formula & space group & system & theory & remark & result \\
\hline
single zinc adatom at the B-type step edge, with its triangular microfacet, on rhodium (111) & - & - & transition-state theory on RPBE with PBEsol's prefactor & the same calculation in r2SCAN+rVV10 missed its lab check on barriers; only a scale, as the barrier is under 3 kT & rate per path of hopping on the terrace (100 °C) 1.3e+11 s⁻¹; rate per path of hopping on the terrace (250 °C) 2.8e+11 s⁻¹; rate per path of hopping on the terrace (400 °C) 4.4e+11 s⁻¹ \\
wurtzite ZnO & P6$_3$mc & nearest-neighbor V$_{\mathrm{O}}$–Ag$_{\mathrm{Zn}}$ pair, charge 0, spin 1/2, about Cs symmetry, nucleus: Zn with 3 O at 1.94 to 1.95 Å, 2.77 Å from the atom with the most spin, mean of 2 alike & DD-PBE0 on HSE06 geometries & this charge is never the stable one & quadrupole coupling eQVzz/h of ⁶⁷Zn 34.5 MHz; net spin on the atom (in its Voronoi cell) 0.137 electrons \\
amorphous InGaZnO4 of low density (5.53 g/cm³) & - & mean spectrum of 64 random O atoms, defect-free, 1 eV broadening, energy scale calibrated to ZnO's measured peak & r²SCAN with a full core hole & such values missed their lab check; a learned potential made the glass & onset of the O K-edge absorption (where the cross-section reaches 0.25 Mb) 531.97 eV; centroid of the O K-edge absorption (over 528 to 548 eV) 538.56 eV; peak energy of the O K-edge absorption (the only peak) 534.3 eV \\
amorphous In-Ga-Zn oxide (In:Ga:Zn = 1:2:1) & - & In atom (bonded to 6 O; 3.98 Å from the defect) at an O vacancy with one H 2.3 Å away (charge -1; as H on metal; the missing O was bonded to 1 In, 2 Ga and 1 Zn; the metals nearest to the vacant site are Ga at 1.6 Å, In at 1.7 Å, Ga at 2.5 Å, Zn at 2.6 Å and In at 3.7 Å) & r2SCAN meta-GGA & not checked against measurements; a learned potential made the glass; metals trap two of the electrons, and in HSE06 such forms are almost never as stable as charge +1; without the cell's charged background, about 0.2 eV higher per unit of positive charge; with the core hole its sign may differ & initial-state In 1s binding-energy shift (relative to its element's mean in the defect-free film) 0.09 eV; initial-state In 1s binding-energy shift (relative to the same atom without the defect) 0.15 eV \\